r²SCAN-D4//rev-vdW-DF2 gives solid Al2(dmae)2Cl4 (molecular crystal, space group P21/c, 2 formula units per primitive cell, hypothetical packing copied from the Ga analogue) (remark: the same calculation in rev-vdW-DF2 missed its lab check on differences between like compounds; melting and decomposition are ignored; this method overstates metal-organics' vapor pressures, on average over tenfold) a decadic logarithm of the saturation pressure p_sat in Pa at 25 °C of -7.1, a decadic logarithm of the saturation pressure p_sat in Pa at 225 °C of 2.1, a decadic logarithm of the saturation pressure p_sat in Pa at 275 °C of 3.3, a decadic logarithm of the saturation pressure p_sat in Pa at 325 °C of 4.3 and a subl. temp. (VP = 1 mmHg) of 500 K. PBEsol at r²SCAN's lattice gives the (Sn_Ge + Hᵢ) complex in zinc-blende SiGe (an ordered alloy, charge -1, C3v symmetry, local vibrational mode: the 2nd highest of 4, a bend or wag of H across its bond to Si, 2-fold degenerate) (remark: the cell may be too small) a vibrational wavenumber in the harmonic approximation using a cell with 64 sites and a single k point of 759 cm^-1. ωB97M-V//ωB97X-D3(BJ) predicts that the gas-phase ligand exchange Ir(EtCp)(cod) + Al(CH3)3 → Ir(CH3)(cod) + Al(EtCp)(CH3)2 (cod: 1,5-cyclooctadiene) (remark: not checked against measurements) has an enthalpy of the singlet transition state for step 1 of 2 relative to the separated reactants at 298 K of 96.8 kJ mol⁻¹. ωB97M-V//PBE0-D3(BJ) gives the gas-phase reaction InEt → InH + C2H4 (remark: not checked against measurements) a one-step enthalpic barrier at 298 K of 104.5 kJ mol⁻¹, a Gibbs activation energy of the one-step reaction at 298 K and 1 bar of 108 kJ mol⁻¹, a Gibbs activation energy of the one-step reaction at 500 K and 1 bar of 110 kJ mol⁻¹ and a Gibbs activation energy of the one-step reaction at 700 K and 1 bar of 112 kJ mol⁻¹. r²SCAN+rVV10 predicts that NF₃ on the bare NiAl(110) surface (coverage 1.08 per nm², reacted: split into N (on Al and Ni) and 3 × F (on Al), 3 F-N bonds opened) (remark: this method missed its lab check; other products may be lower) has a ΔE_ads, reactive, from the gas phase (exothermic < 0) of -10.69 eV. scalar-relativistic LDA gives an isolated pair of neutral Ne and Te atoms (lowest electronic state found, head-on collision, by centre-of-mass energy) (remark: not checked against measurements) a classical turning point at 1 eV of 2.157 Å, a classical turning point at 3 eV of 1.776 Å, a classical turning point at 10 eV of 1.471 Å, a classical turning point at 30 eV of 1.224 Å, a classical turning point at 100 eV of 0.970 Å and a classical turning point at 300 eV of 0.735 Å. LAK on r²SCAN geometries gives an O atom (bonded to 1 In, 1 Ga and 1 Zn at 1.80 to 2.12 Å) in low-density a-InGaZnO₄ model with ρ = 5.53 g·cm⁻³ (pristine, quenched model 5) (remark: such values missed their lab check; a learned potential made the glass; the sign means little, as η is near 1) an oxygen-17 quadrupolar coupling C_Q of -3.04 MHz. r²SCAN-D4//PBE0-D3(BJ) gives the gas-phase reaction Al(N(CH3)2)2(CH3O) → AlH(N(CH3)2)(CH3O) + CH3NCH2 (remark: not checked against measurements) a ΔHr(T = 298 K) of 166.6 kJ mol⁻¹. RPBE gives the coincidence interface of Ru(0001) with Ti-terminated TiN(111) (lattices matched 16:13 by surface cells, in-plane rotation 13.9°, TiN lattice strained to fit by 0.3% and 0.3%) (remark: not checked against measurements; an idealized interface) an energy per unit area to cleave the Ru just behind its interfacial layer of 4.19 J m-2. harmonic transition-state theory on r²SCAN+rVV10//rev-vdW-DF2 predicts that CH₃Br* → CH₃* + Br* on the Si-terminated tetragonal WSi₂(112) surface (remark: the same calculation in rev-vdW-DF2 missed its lab check on barriers) has a decadic logarithm of the forward rate coefficient in s⁻¹ at 200 °C of 6.1, a decadic logarithm of the forward rate coefficient in s⁻¹ at 300 °C of 7.1, a decadic logarithm of the forward rate coefficient in s⁻¹ at 400 °C of 7.9, a log₁₀(k_−1/s⁻¹), reverse step, per site with θ = 1 for each reacting adsorbate, T = 300 °C of -14.9 and a log10 of the probability of reaction per surface impingement from the gas at 300 °C of -3.5. PBEsol + transition-state theory with r²SCAN vibrations predicts that Al-Ti divacancy in Al2Ti [Cmmm] (with the a axis shorter than b) (remark: the same calculation in r2SCAN missed its lab check on diffusion in compounds; a lower path may exist) has a log10(D_defect,a / cm² s⁻¹) at 300 °C of -14.8. ωB97M-V//ωB97X-D3(BJ) gives C₂H₄ neutral loss (AuCl(C₂H₄)⁻ → AuCl⁻, gas phase) (remark: not checked against measurements) a dissociation energy D_0 of 0.76 eV.